HfSiSe₄ in P-4m2 by SevenNet-0 (machine-learned potential) → elastic stiffness coefficient c11 66.00 GPa, elastic stiffness coefficient c12 91.30 GPa, elastic stiffness coefficient c13 47.45 GPa, elastic stiffness coefficient c33 71.97 GPa, elastic stiffness coefficient c44 -24.12 GPa
L12 Pd₃Ni by GGA-PBEsol → elastic stiffness coefficient c11 278.8 GPa, elastic stiffness coefficient c12 188.3 GPa, elastic stiffness coefficient c44 108.8 GPa, VRH Poisson's ratio 0.343, speed of sound (longitudinal, polycrystalline) 5.274 km/s, transverse acoustic velocity vT in polycrystalline form 2.578 km/s
Ni₆WTa in P-6m2 by EAM (force field) → elastic stiffness coefficient c11 198.3 GPa, elastic stiffness coefficient c12 337.4 GPa, elastic stiffness coefficient c13 117.3 GPa, elastic stiffness coefficient c33 341.4 GPa, elastic stiffness coefficient c44 40.00 GPa
FeNi in Pm-3m by PET-OMat-S (machine-learned potential) (remark: doubtful: the cell is unstable against strain in DFT) → elastic stiffness coefficient c11 22.08 GPa, elastic stiffness coefficient c12 187.3 GPa, elastic stiffness coefficient c44 94.73 GPa
SnPdAuIn in F-43m by PET-OMat-S (machine-learned potential) → elastic stiffness coefficient c11 55.52 GPa, elastic stiffness coefficient c12 94.36 GPa, elastic stiffness coefficient c44 9.42 GPa
AlNiFePt in F-43m by PET-OMat-S (machine-learned potential) → elastic stiffness coefficient c11 121.4 GPa, elastic stiffness coefficient c12 186.6 GPa, elastic stiffness coefficient c44 77.38 GPa
RuInF₄ in P-43m by MACE-MPA-0 (machine-learned potential) → elastic stiffness coefficient c11 66.55 GPa, elastic stiffness coefficient c12 61.12 GPa, elastic stiffness coefficient c44 -1.77 GPa
LiGaF4 in R-3m by PET-MAD-S 1.6+D3(BJ) (machine-learned potential) → elastic stiffness coefficient c11 122.4 GPa, elastic stiffness coefficient c12 105.4 GPa, elastic stiffness coefficient c13 58.65 GPa, elastic stiffness coefficient c33 107.3 GPa, elastic stiffness coefficient c44 50.78 GPa
Pt8SiGe3 in P-6m2 by SevenNet-l3i5 (machine-learned potential) (remark: doubtful: it relaxed to a cell whose proportions differ from the given one's by over 8%) → elastic stiffness coefficient c11 206.9 GPa, elastic stiffness coefficient c12 247.8 GPa, elastic stiffness coefficient c13 148.8 GPa, elastic stiffness coefficient c33 157.2 GPa, elastic stiffness coefficient c44 17.38 GPa
Cs2Zn3N2S in P6/mmm by SevenNet-l3i5 (machine-learned potential) → elastic stiffness coefficient c11 76.65 GPa, elastic stiffness coefficient c12 89.50 GPa, elastic stiffness coefficient c13 -6.11 GPa, elastic stiffness coefficient c33 18.32 GPa, elastic stiffness coefficient c44 -9.23 GPa
AuCrSe2 in P-3m1 by PET-OMat-S (machine-learned potential) → elastic stiffness coefficient c11 100.5 GPa, elastic stiffness coefficient c12 66.51 GPa, elastic stiffness coefficient c13 65.90 GPa, elastic stiffness coefficient c33 98.15 GPa, elastic stiffness coefficient c44 -21.30 GPa
NiFe₃Na₃O₈ in R-3m by CHGNet 0.3.0 (machine-learned potential) → elastic stiffness coefficient c11 55.49 GPa, elastic stiffness coefficient c12 135.8 GPa, elastic stiffness coefficient c13 26.28 GPa, elastic stiffness coefficient c33 92.12 GPa, elastic stiffness coefficient c44 18.53 GPa
ScRuGe2 in Fm-3m by SevenNet-0 (machine-learned potential) → elastic stiffness coefficient c11 147.5 GPa, elastic stiffness coefficient c12 145.3 GPa, elastic stiffness coefficient c44 -22.47 GPa
ordered K₀.₅Li₀.₅Ta₀.₅Nb₀.₅O₃ in R3 by MACE-MPA-0 (machine-learned potential) (remark: doubtful: the cell is unstable against strain in DFT) → elastic stiffness coefficient c11 124.0 GPa, elastic stiffness coefficient c12 -0.37 GPa, elastic stiffness coefficient c13 17.60 GPa, elastic stiffness coefficient c33 167.3 GPa, elastic stiffness coefficient c44 -16.97 GPa
NiSi2 in Fm-3m by GFN1-xTB (tight binding) → elastic stiffness coefficient c11 95.95 GPa, elastic stiffness coefficient c12 97.46 GPa, elastic stiffness coefficient c44 17.49 GPa
Al₂GaNSb₂ in P3m1 by PET-MAD-S 1.6 (machine-learned potential) → elastic stiffness coefficient c11 -483.4 GPa, elastic stiffness coefficient c12 608.4 GPa, elastic stiffness coefficient c13 46.37 GPa, elastic stiffness coefficient c33 154.0 GPa, elastic stiffness coefficient c44 -9.42 GPa
CuNa₂Br₃ in P-3m1 by GGA-PBEsol (remark: doubtful: the cell is unstable against strain in DFT) → elastic stiffness coefficient c11 33.52 GPa, elastic stiffness coefficient c12 40.52 GPa, elastic stiffness coefficient c13 22.61 GPa, elastic stiffness coefficient c33 47.10 GPa, elastic stiffness coefficient c44 12.19 GPa
body-centered cubic elemental silver by PET-OMat-S (machine-learned potential) → elastic stiffness coefficient c11 84.31 GPa, elastic stiffness coefficient c12 90.92 GPa, elastic stiffness coefficient c44 51.01 GPa
face-centered cubic potassium metal by PET-OMat-S (machine-learned potential) → elastic stiffness coefficient c11 3.37 GPa, elastic stiffness coefficient c12 3.48 GPa, elastic stiffness coefficient c44 2.35 GPa
S in P3121 by SevenNet-l3i5 (machine-learned potential) → elastic stiffness coefficient c11 4.11 GPa, elastic stiffness coefficient c12 1.60 GPa, elastic stiffness coefficient c13 0.57 GPa, elastic stiffness coefficient c33 50.05 GPa, elastic stiffness coefficient c44 -0.11 GPa
Ir4GeSi in P-6m2 by MACE-MPA-0 (machine-learned potential) → elastic stiffness coefficient c11 351.8 GPa, elastic stiffness coefficient c12 447.8 GPa, elastic stiffness coefficient c13 235.7 GPa, elastic stiffness coefficient c33 391.8 GPa, elastic stiffness coefficient c44 54.32 GPa
AgYS2 in R-3m, on the lattice of NaYS2 by GGA-PBEsol → elastic stiffness coefficient c11 104.7 GPa, elastic stiffness coefficient c12 42.64 GPa, elastic stiffness coefficient c13 28.79 GPa, elastic stiffness coefficient c33 59.88 GPa, elastic stiffness coefficient c44 -17.38 GPa
Na₇Pt₄Sb in R3 by MACE-MPA-0 (machine-learned potential) → elastic stiffness coefficient c11 25.80 GPa, elastic stiffness coefficient c12 18.63 GPa, elastic stiffness coefficient c13 16.59 GPa, elastic stiffness coefficient c33 43.09 GPa, elastic stiffness coefficient c44 1.22 GPa
Hg₃Cu₂Pt₃ in P4mm by PET-MAD-S 1.6 (machine-learned potential) → elastic stiffness coefficient c11 154.5 GPa, elastic stiffness coefficient c12 88.44 GPa, elastic stiffness coefficient c13 93.38 GPa, elastic stiffness coefficient c33 123.3 GPa, elastic stiffness coefficient c44 -3.44 GPa
B₃AlN₂As₂ in P3m1 by MACE-MPA-0 (machine-learned potential) → elastic stiffness coefficient c11 130.7 GPa, elastic stiffness coefficient c12 217.9 GPa, elastic stiffness coefficient c13 112.5 GPa, elastic stiffness coefficient c33 357.4 GPa, elastic stiffness coefficient c44 46.31 GPa
Cu₂Mg₃O₅ in R-3m by MACE-MPA-0 (machine-learned potential) → elastic stiffness coefficient c11 177.1 GPa, elastic stiffness coefficient c12 213.6 GPa, elastic stiffness coefficient c13 98.69 GPa, elastic stiffness coefficient c33 279.6 GPa, elastic stiffness coefficient c44 -239.6 GPa
Li2PdAu in Fm-3m by PET-OMat-S (machine-learned potential) → elastic stiffness coefficient c11 65.84 GPa, elastic stiffness coefficient c12 67.98 GPa, elastic stiffness coefficient c44 43.22 GPa
ScBN2 in P3m1, on the lattice of AlBN2 by MACE-MPA-0 (machine-learned potential) → elastic stiffness coefficient c11 379.7 GPa, elastic stiffness coefficient c12 261.7 GPa, elastic stiffness coefficient c13 307.1 GPa, elastic stiffness coefficient c33 601.9 GPa, elastic stiffness coefficient c44 -384.9 GPa
lithium aluminum oxide in R-3m by PBEsol+D3 (remark: doubtful: the cell is unstable against strain in DFT) → elastic stiffness coefficient c11 291.5 GPa, elastic stiffness coefficient c12 65.02 GPa, elastic stiffness coefficient c13 23.16 GPa, elastic stiffness coefficient c33 420.8 GPa, elastic stiffness coefficient c44 -56.91 GPa
AgNaClBr in R3m by MACE-MPA-0 (machine-learned potential) → elastic stiffness coefficient c11 32.22 GPa, elastic stiffness coefficient c12 24.76 GPa, elastic stiffness coefficient c13 18.74 GPa, elastic stiffness coefficient c33 35.89 GPa, elastic stiffness coefficient c44 -1.01 GPa
PtCrSe₂ in P-3m1 by MACE-MPA-0 (machine-learned potential) → elastic stiffness coefficient c11 91.33 GPa, elastic stiffness coefficient c12 114.2 GPa, elastic stiffness coefficient c13 64.58 GPa, elastic stiffness coefficient c33 172.8 GPa, elastic stiffness coefficient c44 -54.07 GPa
cubic BaTiO3 in Pm-3m, at 4 GPa by GGA-PBEsol (remark: doubtful) → elastic stiffness coefficient c11 351.5 GPa [lab value: BaTiO3 (cubic, Pm-3m) at ambient pressure: C11 214 GPa]